First-principles data

| crystal | space group | case | theory | remark | result |
|---|---|---|---|---|---|
| the third intermediate in the aqueous cleavage of the Si-N bond of Si(OH)2F-NHSiH3 (a cluster model of silicon nitride) by water | - | 3 further explicit waters, in pure water, associative path; at this point: adduct | B3LYP-D4/C-PCM | - | d(Si–N) for the bond to the leaving group 1.962 angstrom |
| 4H-SiC(0001̄) with all other surface sites terminated by H | - | reaction SiH3* + H* → SiH2* + H2(g) (elimination from an adsorbed fragment; the group's H leaves with the other site's H) at two neighbouring top atoms (C-SiH3 and C-H), 0.98 nm² cell | HSE06-D3(BJ)//r2SCAN+rVV10 with a ωB97M-V cluster correction | not checked against measurements | ΔE_rxn (to separated products) 2.05 eV; reaction energy (to the adsorbed products, before desorption) 1.98 eV; ΔE_des (gaseous product) 0.07 eV |
| elementary step *Al(CH₃)₂ + *WOCl₄ → *Al(CH₃)₂Cl + *WOCl₃ on the W(110) surface | - | - | harmonic transition-state theory on optB88-vdW//rev-vdW-DF2 | the same calculation in rev-vdW-DF2 missed its lab check on barriers; the saddle is only one stage's, and another may be higher; the barrier may be too low, as DFT didn't follow the whole path; DFT didn't follow the whole path | log10 of the site-normalized forward rate constant in s⁻¹ at unit coverages, 200 °C 13.0; log10 of the site-normalized forward rate constant in s⁻¹ at unit coverages, 300 °C 12.7; log10 of the site-normalized forward rate constant in s⁻¹ at unit coverages, 400 °C 12.4; 300 °C reverse rate constant per site at unit coverages, log10(k/s⁻¹) 4.5 |
| gas-phase proton-transfer reaction Al(C₂H₅)₃ + HI → Al(C₂H₅)₂I + C₂H₆ | - | - | transition-state theory with Eckart tunneling on ωB97M-V//ωB97X-D3(BJ) | this method missed its lab check on rates; overstated, as the saddle lies below the reactants | log10 of the high-pressure-limit rate constant (cm³ molecule⁻¹ s⁻¹) at 100 °C -13.8; log10 of the high-pressure-limit rate constant (cm³ molecule⁻¹ s⁻¹) at 200 °C -13.7; log10 of the high-pressure-limit rate constant (cm³ molecule⁻¹ s⁻¹) at 300 °C -13.6; log10 of the high-pressure-limit rate constant (cm³ molecule⁻¹ s⁻¹) at 400 °C -13.6 |
| AlN(0001) with a mixed 3:1 NH₂:NH₃ termination, one group on every top Al atom | - | reaction MoCl5 → MoCl4(NH)* + Cl* (in which its Mo-Cl bond parts, with what it took from the surface in brackets), 1.00 nm² cell, gas at 10 Pa | transition-state theory on r2SCAN+rVV10 | this method missed its lab check on sticking probabilities; includes a surface proton's move; other bonds change too; the polar slab has an unscreened field; with estimated vibrations | log10 of the net turnover frequency in s⁻¹ at 150 °C, neglecting competing reactions -5.1; log10 of the net turnover frequency in s⁻¹ at 250 °C, neglecting competing reactions -4.4; log10 of the net turnover frequency in s⁻¹ at 350 °C, neglecting competing reactions -4.0; log10 of the net turnover frequency in s⁻¹ at 450 °C, neglecting competing reactions -3.7 |
| OH-terminated amorphous InGaZnO₄ (6.9 OH nm⁻²) | - | reaction C3H9OSi* + H* → C3H10OSi at a full inhibitor layer of (dimethylamino)trimethylsilane (bound by SiMe3(NMe2) + H* → SiC3H9* + C2H7N; 3.4 per nm²), 1.16 nm² cell | ωB97M-V//r2SCAN+rVV10 | r2SCAN+rVV10 missed its lab check on layers' densities and losses; one patch of a glass that a learned potential made; the slab has a lower form | energy of reaction to the adsorbed products 1.39 eV; reaction energy including product desorption 2.98 eV; energy of desorption of the volatile product 1.59 eV |
| Mn on the Si site at the (112)[11̄0] symmetric tilt grain boundary in C11b MoSi₂ | - | substituting on the most compressed Si site, one solute atom per 0.82 nm² | r2SCAN meta-GGA | not checked against measurements | solute segregation energy, referenced to a substitutional site in bulk MoSi₂ (negative values favour segregation) -0.14 eV |
| (Fe_WV_S) pair in suspended monolayer 2H-WS₂ | - | - | HSE06 hybrid DFT | not checked against measurements | binding energy of the complex (positive = bound) for neutral pair from neutral constituents 1.01 eV |
| Zr | P6₃/mmc | Ruᵢ migration | r2SCAN meta-GGA | - | Ru magnetic moment in the lowest-energy configuration 0.0 μB; defect relaxation volume in the ground state 17.1 Å^3; shortest Ru-Zr distance in the lowest-energy state 2.37 angstrom |
| Fe single atom on a free-standing 1H-WS₂ monolayer with a single O-for-S substitution in the top S layer | - | - | HSE06+rVV10 on r2SCAN+rVV10 geometries | not checked against measurements; assumes that the spin changes freely | E_b(top→bottom) through the sheet, referenced to the landing site 3.62 eV; permeation barrier through the sheet from the lower side, relative to the adsorption site where the atom lands 3.33 eV |
| GB diffusion of Pd in fcc Au, Σ9 (221)[11̄0] symmetric tilt boundary | - | - | RPBE | the same calculation in r2SCAN missed its lab check | energy of Pd in the substitutional position above its ground-state configuration there 0.00 eV; ΔE(Pd_Au–V_Au) vs. the lowest-energy Pd configuration there 0.23 eV; energy of interstitial or interstitialcy Pd above the most favourable Pd configuration there 0.69 eV |
| fcc Ir(110) surface with one C adatom per surface cell | - | 125 Å² surface cell | PBEsol + Boltzmann transport | the same calculation in r2SCAN missed its lab check | fraction of drift momentum lost in surface scattering, 1 - p (0 if specular) 0.614; ⟨Δρ·d⟩ per surface, average over current directions, thick film 4.26 μΩ cm nm; resistivity size-effect coefficient per surface, Δρ × t, thick-film limit, transport along [11̄0] 3.43 μΩ cm nm; resistivity size-effect coefficient per surface, Δρ × t, thick-film limit, transport along [001] 5.09 μΩ cm nm; diffuse surface scattering cross section per defect 15.7 Å²; Δ(ρt) relative to the clean surface, per defect per nm² 1.09 μΩ cm nm |
| HfCp2Me2 adsorbed on bare Ru(0001) | - | coverage 0.99 per nm², intact | rev-vdW-DF2 | the same calculation in r2SCAN+rVV10 missed its lab check; at best metastable, as a reacted form is lower in r2SCAN+rVV10 | E_ad (negative values indicate attraction to the surface) -1.66 eV |
| diamond cubic Si | Fd3̄m | gold-fluorine pair (Au_Si–Fᵢ), charge +2, Cs but nearly C3v symmetry, local vibrational mode: the only one, mainly a stretch of Si-F | r2SCAN meta-GGA | - | ω_harm 796 cm⁻¹; vibrational wavenumber in the harmonic approximation using a cell with 64 sites and a single k point 813 cm⁻¹; harmonic frequency with one ²⁸Si atom 1.63 Å from the defect's F replaced by ³⁰Si 786 cm⁻¹ |
| gas-phase complex formed between MoF₆ and Si(NH₂)(OSiH₃)₃ before they react to yield Mo(NHSi(OSiH₃)₃)F₅ and HF | - | singlet; second reactant: a molecular model of an amino group on oxide; surface modeled: silicon oxynitride | ωB97X-D3(BJ) | - | hydrogen–fluorine distance for the bond that the reaction forms 2.28 angstrom; MBO of the H–F bond that forms in the reaction 0.00 |
| gas-phase atomization of BN to N + B | - | parent molecule: boron mononitride | CCSD(T)//ωB97X-D3(BJ) | not checked against measurements | D_0 4.33 eV |